r2SCAN meta-GGA gives orthorhombic CaGeF$_{4}$ (No. 38) an abs(C$_{Q}$) for Ge of 10.0 MHz, a max. NQR freq. (Ge) of 1.64 MHz, an electric field gradient (EFG) V$_{zz}$ at fluorine nuclei of 5.39 ×10²¹ V/m² and a F-site field-gradient asymmetry parameter of 0.70. r2SCAN meta-GGA gives thortveitite-type Ca$_{2}$As$_{2}$O$_{7}$ an abs(C$_{Q}$) for As of 122 MHz and a max. NQR freq. (As) of 60.9 MHz. r2SCAN meta-GGA predicts that CaHfO3 (R-3c) has an abs(C$_{Q}$) for Hf of 573 MHz, a max. NQR freq. (Hf) of 123 MHz, an electric field gradient (EFG) V$_{zz}$ at oxygen nuclei of 1.48 ×10²¹ V/m², an O-site field-gradient asymmetry parameter of 0.17, an abs(C$_{Q}$) for O of 0.913 MHz and a max. NQR freq. (O) of 0.272 MHz. r2SCAN+rVV10 predicts that triclinic C$_{17}$H$_{17}$BrClNO$_{3}$ (No. 2) has an abs(C$_{Q}$) for Br of 551 MHz, a max. NQR freq. (Br) of 276 MHz, an electric field gradient (EFG) V$_{zz}$ at chlorine nuclei of 34.3 ×10²¹ V/m², a Cl-site field-gradient asymmetry parameter of 0.05, an abs(C$_{Q}$) for Cl of 67.8 MHz and a max. NQR freq. (Cl) of 33.9 MHz.